Calculated properties

| Crystal | System | Theory | Remark | Thermodynamically stable charge state with EF at the valence band maximum of amorphous La2O3 [e] | Stable charge state at the CBM of amorphous La2O3 [e] |
|---|---|---|---|---|---|
| interstitial H near the interface of amorphous La2O3 on amorphous SiO2 | 3.1 Å into the amorphous La2O3 from interface 1, bonded to 1 La + 1 O at charge +1, bonded to 3 La at charge -1 | r2SCAN | one site in one model; shallow levels aren't counted | 1 | -1 |